With r2SCAN+rVV10, we obtain for monoclinic (P21/c) Hf0.5Zr0.5O2 with Co on 3.12% of the cation sites and compensating vacancies on 1.56% of the O sites (stress-free, one quasi-random Zr16Hf15CoO63 cell) (remark: not checked against measurements) a shortest edge length of the pseudo-cubic unit cell of 5.116 Å, a second-longest pseudocubic lattice parameter of 5.194 Å and a max(a_pc, b_pc, c_pc) of 5.282 Å.
Calculations on In-doped monoclinic HfO2 (P21/c) with In on 6.25% of cation sites and charge-compensating vacancies on 1.56% of O sites (clamped to the polar phase's (001) plane at +2% biaxial strain, in its own lowest orientation, one quasi-random Hf30In2O63 cell) with DFT (r2SCAN) (remark: not checked against measurements) yield a shortest edge length of the pseudo-cubic unit cell of 5.135 Å, a second-longest pseudocubic lattice parameter of 5.140 Å and a max(a_pc, b_pc, c_pc) of 5.353 Å.
With DFT (r2SCAN), we obtain for Ta/N co-substituted tetragonal ZrO2 of space group P42/nmc, with Ta on 6.25% of cation sites and N on 3.12% of anion sites (stress-free, one quasi-random Zr30Ta2O62N2 cell) (remark: not checked against measurements) a shortest edge length of the pseudo-cubic unit cell of 5.092 Å, a second-longest pseudocubic lattice parameter of 5.093 Å and a max(a_pc, b_pc, c_pc) of 5.242 Å.
With DFT (LDA), we obtain for monoclinic (P21/c) HfO2 with Y on 18.8% of the cation sites and compensating vacancies on 4.69% of the O sites (stress-free, one quasi-random Hf26Y6O61 cell) a shortest edge length of the pseudo-cubic unit cell of 5.126 Å, a second-longest pseudocubic lattice parameter of 5.156 Å and a max(a_pc, b_pc, c_pc) of 5.259 Å.
With hybrid DFT (HSE06), we obtain for La/F co-substituted tetragonal ZrO2 of space group P42/nmc, with La on 3.12% of cation sites and F on 1.56% of anion sites (stress-free, one quasi-random Zr31LaO63F cell) (remark: not checked against measurements) a shortest edge length of the pseudo-cubic unit cell of 5.097 Å, a second-longest pseudocubic lattice parameter of 5.099 Å and a max(a_pc, b_pc, c_pc) of 5.226 Å.
Calculations on monoclinic (P21/c) ZrO2 with Gd on 12.5% of the cation sites and compensating vacancies on 3.12% of the O sites (clamped to the polar phase's (001) plane at 0% biaxial strain, in its own lowest orientation, one quasi-random Zr28Gd4O62 cell) with r2SCAN+rVV10 (remark: not checked against measurements) yield a shortest edge length of the pseudo-cubic unit cell of 5.110 Å, a second-longest pseudocubic lattice parameter of 5.293 Å and a max(a_pc, b_pc, c_pc) of 5.328 Å.
Calculations on Sc/F co-substituted tetragonal HfO2 of space group P42/nmc, with Sc on 6.25% of cation sites and F on 3.12% of anion sites (stress-free, one quasi-random Hf30Sc2O62F2 cell) with r2SCAN+rVV10 (remark: not checked against measurements) yield a shortest edge length of the pseudo-cubic unit cell of 5.052 Å, a second-longest pseudocubic lattice parameter of 5.055 Å and a max(a_pc, b_pc, c_pc) of 5.181 Å.
With r2SCAN+rVV10, we obtain for Sc/F co-substituted tetragonal Hf0.5Zr0.5O2 of space group P42/nmc, with Sc on 6.25% of cation sites and F on 3.12% of anion sites (stress-free, one quasi-random Hf15Zr15Sc2O62F2 cell) (remark: not checked against measurements) a shortest edge length of the pseudo-cubic unit cell of 5.068 Å, a second-longest pseudocubic lattice parameter of 5.070 Å and a max(a_pc, b_pc, c_pc) of 5.192 Å.